## monoclinic C<sub>5</sub>H<sub>7</sub>Cl<sub>3</sub>N<sub>2</sub>O [P2<sub>1</sub>/c]
r2SCAN+rVV10 results
minimum hydrogen–oxygen bond distance d<sub>min</sub>: 0.98 angstrom
minimum hydrogen–nitrogen bond distance d<sub>min</sub>: 1.02 angstrom
minimum carbon–hydrogen bond distance d<sub>min</sub>: 1.08 angstrom
minimum carbon–nitrogen bond distance d<sub>min</sub>: 1.32 angstrom
nearest-neighbour spacing d(C–C): 1.37 angstrom
minimum carbon–chlorine bond distance d<sub>min</sub>: 1.71 angstrom

## AgCu₂IrCl₈ (silver copper iridium chloride) [P1̄]
DFT (r2SCAN) results
minimum copper–chlorine bond distance d<sub>min</sub>: 2.22 angstrom
minimum iridium–chlorine bond distance d<sub>min</sub>: 2.34 angstrom
minimum silver–chlorine bond distance d<sub>min</sub>: 2.53 angstrom

## trigonal KTlGeF<sub>6</sub> [P312]
DFT (r2SCAN) results
minimum germanium–fluorine bond distance d<sub>min</sub>: 1.81 angstrom
minimum potassium–fluorine bond distance d<sub>min</sub>: 2.60 angstrom
minimum thallium–fluorine bond distance d<sub>min</sub>: 2.83 angstrom

## orthorhombic RbHgSe [Pmm2]
r2SCAN+rVV10 results
minimum mercury–selenium bond distance d<sub>min</sub>: 2.44 angstrom
minimum rubidium–selenium bond distance d<sub>min</sub>: 3.43 angstrom

## triclinic C<sub>15</sub>H<sub>15</sub>NO<sub>6</sub>S [P-1]
r2SCAN+rVV10 results
minimum hydrogen–nitrogen bond distance d<sub>min</sub>: 1.02 angstrom
minimum carbon–hydrogen bond distance d<sub>min</sub>: 1.08 angstrom
minimum carbon–oxygen bond distance d<sub>min</sub>: 1.22 angstrom
nearest-neighbour spacing d(C–C): 1.35 angstrom
minimum oxygen–sulfur bond distance d<sub>min</sub>: 1.43 angstrom

## monoclinic Y<sub>3</sub>PdSn<sub>3</sub> [C2/m]
DFT (r2SCAN) results
minimum palladium–tin bond distance d<sub>min</sub>: 2.65 angstrom
nearest-neighbour spacing d(Sn–Sn): 2.96 angstrom
minimum yttrium–tin bond distance d<sub>min</sub>: 3.04 angstrom

## orthorhombic La<sub>5</sub>C<sub>2</sub>Br<sub>9</sub> [Pnma]
r2SCAN+rVV10 results
nearest-neighbour spacing d(C–C): 1.47 angstrom
minimum lanthanum–carbon bond distance d<sub>min</sub>: 2.30 angstrom
minimum lanthanum–bromine bond distance d<sub>min</sub>: 2.93 angstrom

## monoclinic Ba<sub>2</sub>Sr<sub>3</sub>CaMg<sub>2</sub>Si<sub>4</sub>O<sub>16</sub> [Pm]
DFT (r2SCAN) results
minimum silicon–oxygen bond distance d<sub>min</sub>: 1.60 angstrom
minimum magnesium–oxygen bond distance d<sub>min</sub>: 2.05 angstrom
minimum calcium–oxygen bond distance d<sub>min</sub>: 2.27 angstrom
minimum strontium–oxygen bond distance d<sub>min</sub>: 2.36 angstrom
minimum barium–oxygen bond distance d<sub>min</sub>: 2.78 angstrom